Computed values

PET-MAD-S 1.6 (machine-learned potential) run on B7N4P3 (I-4m2), under uniaxial strain of +3% in the [100] direction finished: elastic strain energy = 10.06 meV/atom, applied uniaxial stress (σ > 0 for tension) = 13.00 GPa